First-principles data

Crystal, System, Functional, Remark, Lower limit of log10 of the uptake rate on TiN(100) over that on Si₃N₄ at 250 °C, Lower limit of log10 of the uptake rate on TiN(100) over that on Si₃N₄ at 400 °C, Lower limit of log10 of the uptake rate on TiN(100) over that on Si₃N₄ at 550 °C, Upper limit of the base-10 logarithm of the uptake rate on TiN(100) relative to Si₃N₄ at 250 °C, Upper limit of the base-10 logarithm of the uptake rate on TiN(100) relative to Si₃N₄ at 400 °C, Upper limit of the base-10 logarithm of the uptake rate on TiN(100) relative to Si₃N₄ at 550 °C
"clean TiN(100) versus NH₂/NH-terminated amorphous Si₃N₄ (4.3 and 4.3 nm⁻², respectively)", "initial uptake of SiH2I2 after the inhibitor aniline (100 Pa; a full layer wherever it stays), precursor partial pressure 10 Pa", transition-state theory on rev-vdW-DF2//r²SCAN+rVV10 (no better than guessing on published processes), "this method missed its lab check on sticking probabilities; first steps on ideal surfaces, not a film's selectivity; one patch of a glass that a learned potential made; the limits are for a further step that takes 1 s or no time; the slab has a lower form; this approach missed its lab check on selectivity; uptake on TiN(100) is rough", -20.3, -18.2, -16.9, -11.5, -8.4, -6.5